Calculated properties

Within HSE06 + SOC, positive charge carriers (holes) in tetragonal ordered Mg0.25Zn0.75Se in I-42m is found to have a Seebeck coefficient at 300 K (doping 1e+18 per cm³) of 519 μV/K, a Seebeck coefficient at 300 K (doping 1e+19 per cm³) of 323 μV/K, a Seebeck coefficient at 300 K (doping 1e+20 per cm³) of 146 μV/K and a Seebeck coefficient at 300 K (doping 1e+21 per cm³) of 48 μV/K.
tetragonal CaCo2P2 in I4/mmm was studied in DFT (PBEsol), where its resistivity at 300 K (a) equals 25 μΩ cm and its resistivity at 300 K (c) equals 15 μΩ cm.
Within DFT (r2SCAN), MgRhIr2 in Imm2 is found to have a resistivity at 300 K (a) of 7.2 μΩ cm, a resistivity at 300 K (b) of 20 μΩ cm and a resistivity at 300 K (c) of 12 μΩ cm.
Within DFT (r2SCAN), rhombohedral Mg2AlCr3S8 in R-3m is found to have a rms displacement along one axis at 0 K (Mg) of 0.056 Å, a rms displacement along one axis at 0 K (Al) of 0.052 Å, a rms displacement along one axis at 0 K (Cr) of 0.041 Å and a rms displacement along one axis at 0 K (S) of 0.049 Å.
Cu3Ta7O19 in P63/m was studied in r2SCAN + SOC (remark: The undoped crystal's own electrons and holes change the coefficient by 10 μV/K or more up to 10¹⁸ per cm³ at 900 K, and the second set's often at heavier doping and lower temperature too. Those values hang on the gap, and on giving electrons and holes the same relaxation time. r2SCAN usually makes a gap too narrow. In the DFT code and without spin-orbit coupling, HSE06 gives these bands a gap of 2.45 eV), where its undoped Seebeck coefficient (a, 900 K) equals -378 μV/K.
Holes in InSe3 in P1 was studied in HSE06 + SOC, where its highest power factor over relaxation time (300 K) equals 9.7 ×10¹⁰ W/(m K² s), its highest power factor over relaxation time (600 K) equals 28 ×10¹⁰ W/(m K² s) and its highest power factor over relaxation time (900 K) equals 37 ×10¹⁰ W/(m K² s).
Within DFT (r2SCAN), monoclinic IrO(PO4) in C2/c is found to have a mean phonon frequency (Ir) of 202 cm-1, a mean phonon frequency (P) of 607 cm-1 and a mean phonon frequency (O) of 513 cm-1.
N-type carriers in orthorhombic BaAg2SiSe4 in I222 was studied in r2SCAN + SOC (remark: The undoped crystal's own electrons and holes change the coefficient by 10 μV/K or more up to 10¹⁸ per cm³ at 900 K, and the second set's often at heavier doping and lower temperature too. Those values hang on the gap, and on giving electrons and holes the same relaxation time. r2SCAN usually makes a gap too narrow. HSE06 gives these bands a gap of 1.23 eV), where its Seebeck coefficient at 300 K (doping 1e+18 per cm³) equals -311 μV/K, its Seebeck coefficient at 300 K (doping 1e+19 per cm³) equals -135 μV/K and its Seebeck coefficient at 300 K (doping 1e+20 per cm³) equals -53 μV/K.
Within hybrid DFT (HSE06), the vanadium 2p3/2 core state in β-Zn2V2O7 is found to have a binding energy from the valence band top of 514.33 eV.
orthorhombic BaAsF in Cmcm was studied in HSE06 + SOC, where its undoped Seebeck coefficient (a, 300 K) equals -1 μV/K, its undoped Seebeck coefficient (a, 600 K) equals -3 μV/K, its undoped Seebeck coefficient (a, 900 K) equals -5 μV/K, its undoped Seebeck coefficient (b, 300 K) equals 0 μV/K, its undoped Seebeck coefficient (b, 600 K) equals 4 μV/K and its undoped Seebeck coefficient (b, 900 K) equals 2 μV/K.
Within DFT (r2SCAN), trigonal SrAl2C2 in P-3m1 is found to have a rms displacement along one axis at 298 K (Sr) of 0.073 Å, a rms displacement along one axis at 298 K (Al) of 0.062 Å and a rms displacement along one axis at 298 K (C) of 0.067 Å.
Within r2SCAN+rVV10 and r2SCAN, triclinic Sc(NH3)Br3 in P-1 is found to have an electron Frohlich coupling of 5.32, an electron polaron binding of 175 meV, a hole Frohlich coupling of 3.84, a hole polaron binding of 123 meV and a mean longitudinal polar phonon of 30 meV.
Sr6Co5O15 in C2 was studied in r2SCAN+U and HSE06, where its highest polar longitudinal frequency equals 671 cm-1.
orthorhombic FeSbO4 in Cmmm was studied in r2SCAN+U, where its rms displacement at 298 K (Fe, a) equals 0.065 Å, its rms displacement at 298 K (Fe, b) equals 0.066 Å, its rms displacement at 298 K (Fe, c) equals 0.056 Å, its rms displacement at 298 K (Sb, a) equals 0.051 Å, its rms displacement at 298 K (Sb, b) equals 0.059 Å and its rms displacement at 298 K (Sb, c) equals 0.045 Å.
tetragonal BaMn2As2 in I4/mmm (calculated at 300 K) was studied in DFT (r2SCAN), where its lattice thermal conductivity within one 100 nm grain (a) equals 3.6 W/(m K), its lattice thermal conductivity within one 100 nm grain (b) equals 3.6 W/(m K) and its lattice thermal conductivity within one 100 nm grain (c) equals 1.7 W/(m K).
Within hybrid DFT (HSE06), hexagonal LiSmGe in P-62m is found to have a undoped conductivity over relaxation time (300 K) of 6.0 ×10¹⁸ per Ω m s, a undoped conductivity over relaxation time (600 K) of 12 ×10¹⁸ per Ω m s and a undoped conductivity over relaxation time (900 K) of 17 ×10¹⁸ per Ω m s.
Within DFT (r2SCAN), orthorhombic SrSc2S4 in Pnma is found to have a mean on site force constant (Sr) of 79 N/m, a mean on site force constant (Sc) of 130 N/m and a mean on site force constant (S) of 111 N/m.
hexagonal NaY3SiS7 in P63 (calculated at 600 K) was studied in DFT (r2SCAN), where its lattice thermal conductivity within one 100 nm grain (a) equals 0.95 W/(m K), its lattice thermal conductivity within one 100 nm grain (b) equals 0.95 W/(m K) and its lattice thermal conductivity within one 100 nm grain (c) equals 1.2 W/(m K).
half-Heusler HfRhSb in F-43m was studied in DFT (r2SCAN) (remark: signs depend on the cell's orientation), where its piezoelectric strain coefficient (d14) equals -3.1 pC/N.
Within r2SCAN+rVV10, triclinic C3H6LiO7P in P-1 is found to have a mean phonon frequency (Li) of 419 cm-1, a mean phonon frequency (H) of 1644 cm-1, a mean phonon frequency (C) of 882 cm-1, a mean phonon frequency (P) of 632 cm-1 and a mean phonon frequency (O) of 500 cm-1.
Within r2SCAN + SOC, tetragonal Ba4BiPO in I4mm (remark: The undoped crystal's own electrons and holes change the coefficient by 10 μV/K or more up to 10¹⁸ per cm³ at 600 K and up to 10¹⁹ at 900 K, and the second set's often at heavier doping and lower temperature too. Those values hang on the gap, and on giving electrons and holes the same relaxation time. r2SCAN usually makes a gap too narrow. HSE06 gives these bands a gap of 0.69 eV) is found to have a undoped conductivity over relaxation time (a, 300 K) of 7.7e-05 ×10¹⁸ per Ω m s, a undoped conductivity over relaxation time (a, 600 K) of 0.028 ×10¹⁸ per Ω m s, a undoped conductivity over relaxation time (a, 900 K) of 0.26 ×10¹⁸ per Ω m s, a undoped conductivity over relaxation time (c, 300 K) of 1.2e-05 ×10¹⁸ per Ω m s, a undoped conductivity over relaxation time (c, 600 K) of 0.0043 ×10¹⁸ per Ω m s and a undoped conductivity over relaxation time (c, 900 K) of 0.034 ×10¹⁸ per Ω m s.
Within r2SCAN + SOC, orthorhombic Ag2CdGeTe2Se2 in Fmm2 (remark: The undoped crystal's own electrons and holes change the coefficient by 10 μV/K or more up to 10¹⁹ per cm³ at 300 K, up to 10²⁰ at 600 K and up to 10²⁰ at 900 K, and the second set's often at heavier doping and lower temperature too. Those values, of which some even have their sign reversed, hang on the gap, and on giving electrons and holes the same relaxation time. r2SCAN usually makes a gap too narrow. HSE06 gives these bands a gap of 0.41 eV) is found to have a undoped conductivity over relaxation time (c, 300 K) of 0.30 ×10¹⁸ per Ω m s, a undoped conductivity over relaxation time (c, 600 K) of 1.1 ×10¹⁸ per Ω m s and a undoped conductivity over relaxation time (c, 900 K) of 2.4 ×10¹⁸ per Ω m s.
geikielite (MgTiO3) in R-3 (calculated at 300 K) was studied in DFT (r2SCAN), where its median free path (heat carriers) equals 48 nm, its median speed (heat carriers) equals 4.7 km/s and its median lifetime (heat carriers) equals 8.2 ps.
Within r2SCAN+U, beta-MnB4O7 (calculated at 300 K) is found to have a median free path (heat carriers) of 130 nm, a median speed (heat carriers) of 5.2 km/s and a median lifetime (heat carriers) of 19 ps.
Mg4TeSe2S in P-4m2 was studied in r2SCAN+rVV10 and r2SCAN, where its electron Frohlich coupling equals 0.707, its electron polaron binding equals 31 meV, its electron polaron mass equals 0.27 m_e and its mean longitudinal polar phonon equals 43 meV.
Within DFT (r2SCAN), orthorhombic CrSi2 in Fddd is found to have a rms displacement at 298 K (Cr, a) of 0.047 Å, a rms displacement at 298 K (Cr, b) of 0.051 Å, a rms displacement at 298 K (Cr, c) of 0.050 Å, a rms displacement at 298 K (Si, a) of 0.057 Å, a rms displacement at 298 K (Si, b) of 0.064 Å and a rms displacement at 298 K (Si, c) of 0.060 Å.
Within DFT (r2SCAN), monoclinic LiHoO2 in P21/c (calculated at 300 K) is found to have a frequency below which heat is carried (50%) of 56 cm-1 and a frequency below which heat is carried (90%) of 166 cm-1.
SrPtIn2 in Cmcm was studied in DFT (r2SCAN) (remark: without LO-TO splitting), where its highest zone-center phonon frequency equals 155 cm⁻¹.
HT-LiCoO2 was studied in r2SCAN+U, where its rms displacement along one axis at 0 K (Li) equals 0.085 Å, its rms displacement along one axis at 0 K (Co) equals 0.032 Å and its rms displacement along one axis at 0 K (O) equals 0.048 Å.
Within r2SCAN + SOC, n-type carriers in monoclinic Li5AlS4 in P21/m is found to have a Seebeck coefficient at 600 K (doping 1e+18 per cm³) of -561 μV/K, a Seebeck coefficient at 600 K (doping 1e+19 per cm³) of -366 μV/K, a Seebeck coefficient at 600 K (doping 1e+20 per cm³) of -194 μV/K and a Seebeck coefficient at 600 K (doping 1e+21 per cm³) of -69 μV/K.
triclinic Na2BSO4F3 in P-1 was studied in DFT (r2SCAN), where its rms displacement at 298 K (F, a) equals 0.137 Å, its rms displacement at 298 K (F, b) equals 0.146 Å and its rms displacement at 298 K (F, c) equals 0.138 Å.
Within r2SCAN+U, triclinic AgCo2F6 in P-1 is found to have a rms displacement at 298 K (Ag, a) of 0.094 Å, a rms displacement at 298 K (Ag, b) of 0.094 Å, a rms displacement at 298 K (Ag, c) of 0.090 Å, a rms displacement at 298 K (Co, a) of 0.116 Å, a rms displacement at 298 K (Co, b) of 0.091 Å and a rms displacement at 298 K (Co, c) of 0.086 Å.